First-principles data

monoclinic Ba5SiO4Cl6 (C2/c) by r²SCAN => G 18 GPa, modulus of elasticity in tension 46 GPa
orthorhombic Ti6GaC4 (Cmcm) by r²SCAN => magnetic moment 0.0 μ_B/atom
LiBeBO3 (P-1) by the RPA on formation and cohesion (on r2SCAN's orbitals) => atomisation energy per atom within the random phase approximation (RPA) 5.68 eV per atom, formation energy in the random phase approximation -2.749 eV per atom
rhombohedral BiScTe3 (R3m) by r2SCAN+D4 => G 19 GPa, modulus of elasticity in tension 47 GPa
rhombohedral ZnAlSbTe (R3m), (01-15) surface by r2SCAN+rVV10 (remark: may be polar) => surface energy per unit area 0.8 J/m2
CrMoO4 (Cmmm), (111) surface by r²SCAN => surface energy per unit area 1.4 J/m2
rhombohedral CaTaN2 (R-3m) by PBEsol => mass per unit volume 8.77 g/cm³, decomposition energy (negative if stable) -46 meV atom⁻¹, electronic density of states at the Fermi level N(EF) 0.30 per eV per atom
chalcopyrite copper gallium telluride (I-42d) by derived from G₀W₀@HSE06 => one-shot GW bandgap correction ΔEg on top of HSE06 0.16 eV